Calculated properties

With HSEsol, we obtain for Zn3Ta (I4/mmm, #139) a calculated band gap of 0.00 eV.

Calculations on Os2YGeP (I4mm, #107) with LDA yield a calculated band gap of 0.00 eV.

With WC, we obtain for Zn2Rh4TiGe (P4/mmm, #123) (+1% isotropic strain within the (001) plane) a calculated band gap of 0.00 eV.

Calculations on CuBa2O2F2 (I4/mmm, #139) with WC yield a calculated band gap of 0.00 eV.

Calculations on AuLiNaF6 (P-31c, #163) (with the lattice vectors of NaLiCuF6) with PBEsol yield a calculated band gap of 0.00 eV.

Calculations on As8S9 (R-3m, #166) with mTASK yield a calculated band gap of 0.44 eV.

With HSE06, we obtain for AlPtZr (P-62m, #189) (-1% uniaxial strain parallel to [1-100]) a calculated band gap of 0.00 eV.

Calculations on Nb2Ta2CN3 (Cm, #8) with HSEsol yield a calculated band gap of 0.00 eV.

Calculations on SrGeS2O8 (R-3m, #166) with r2SCAN yield a calculated band gap of 4.25 eV.

With AM05, we obtain for TiIr2Ge (Fm-3m) a calculated band gap of 0.00 eV.

With PBEsol, we obtain for Pd4Mn2SiGe (Amm2, #38) (spin-paired calculation) a calculated band gap of 0.00 eV.

With mBEEF, we obtain for V2Cu6S4TeSe3 (Cm, #8) (+1% isotropic strain within the (001) plane) a calculated band gap of 0.96 eV.